First-principles data

Within r2SCAN+rVV10, Sr5Mg2Sb5F in Cmcm is found to have a bulk over shear modulus of 1.52, a longitudinal sound speed of 4.03 km/s, a transverse sound speed of 2.39 km/s, a mean sound speed of 2.64 km/s, a Debye temperature of 253 K and a minimum lattice thermal conductivity of 0.51 W/(m K).
Within r2SCAN, Cr3MnRh12 intermetallic in P4/mmm (remark: metallic, and in good metals electrons carry most of the heat) is found to have a bulk over shear modulus of 1.71, a longitudinal sound speed of 6.12 km/s, a transverse sound speed of 3.51 km/s, a mean sound speed of 3.90 km/s, a Debye temperature of 486 K and a minimum lattice thermal conductivity of 1.3 W/(m K).
Ga3Al8 intermetallic in C2/m was studied in r2SCAN (remark: metallic, and in good metals electrons carry most of the heat), where its bulk over shear modulus equals 3.05, its longitudinal sound speed equals 5.47 km/s, its transverse sound speed equals 2.61 km/s, its mean sound speed equals 2.94 km/s, its Debye temperature equals 346 K and its minimum lattice thermal conductivity equals 0.93 W/(m K).
Within r2SCAN, BaAg5In intermetallic in I-4m2 (remark: metallic, and in good metals electrons carry most of the heat) is found to have a bulk over shear modulus of 3.24, a longitudinal sound speed of 3.26 km/s, a transverse sound speed of 1.53 km/s, a mean sound speed of 1.72 km/s, a Debye temperature of 183 K and a minimum lattice thermal conductivity of 0.45 W/(m K).
Within r2SCAN, BaAuZn2Sn intermetallic in I4mm (remark: metallic, and in good metals electrons carry most of the heat) is found to have a bulk over shear modulus of 2.32, a longitudinal sound speed of 3.40 km/s, a transverse sound speed of 1.78 km/s, a mean sound speed of 1.99 km/s, a Debye temperature of 205 K and a minimum lattice thermal conductivity of 0.46 W/(m K).
Within r2SCAN, Zr2NiRh intermetallic in Amm2 (remark: metallic, and in good metals electrons carry most of the heat) is found to have a bulk over shear modulus of 4.38, a longitudinal sound speed of 5.01 km/s, a transverse sound speed of 2.09 km/s, a mean sound speed of 2.37 km/s, a Debye temperature of 272 K and a minimum lattice thermal conductivity of 0.76 W/(m K).
Y4TiSi2O9F6 in Cmcm was studied in r2SCAN, where its bulk over shear modulus equals 2.23, its longitudinal sound speed equals 7.16 km/s, its transverse sound speed equals 3.79 km/s, its mean sound speed equals 4.24 km/s, its Debye temperature equals 542 K and its minimum lattice thermal conductivity equals 1.5 W/(m K).
LaCo2 intermetallic in R3m was studied in r2SCAN (remark: metallic, and in good metals electrons carry most of the heat), where its bulk over shear modulus equals 2.54, its longitudinal sound speed equals 3.73 km/s, its transverse sound speed equals 1.89 km/s, its mean sound speed equals 2.12 km/s, its Debye temperature equals 247 K and its minimum lattice thermal conductivity equals 0.64 W/(m K).